Compound & System & Method & Remark & ZPE(product) − ZPE(separated reactants) [eV] \\
\hline
unpassivated, adsorbate-free Si(001) surface, 2×1 & reaction SiH3CH3(g) → SiH2CH3* + H* (dissociative adsorption) at facing atoms of two dimer rows (bare Si and bare Si), 2.36 nm² supercell & r2SCAN+rVV10 & a state with two lone dangling bonds may have a lower, spin-polarized form & 0.04 \\
clean Ge(001)-2×1, with its top layer of Si & reaction Ge2H6(g) → GeH3* + GeH3* (dissociative adsorption; the two halves go to facing atoms of two dimer rows) at whichever two nearby dimer atoms give the lowest path (bare Si and bare Si), 2.56 nm² cell & r2SCAN+rVV10 & a state with two lone dangling bonds may have a lower, spin-polarized form & 0.04 \\